crystal	symmetry	method	remark	energy of mixing ΔE_mix (reference states: Cd3ZnS2Se2 and Hg3ZnS2Se2, both in space group Pmm2) [meV per atom]
orthorhombic ZnHg2CdS2Se2	Pmm2	DFT (LDA)	doubtful: it includes the strain energy of another functional's geometry	1.211